DFT results

Formula  System  Functional  Remark  Segregation energy from a substitutional site in bulk Ir (negative if bound) (most stable site) [eV]
Ge at the Σ11 (113)[1-10] symmetric tilt grain boundary in fcc Ir  one solute atom per 0.86 nm²  r2SCAN meta-GGA  this method missed its lab check  -0.57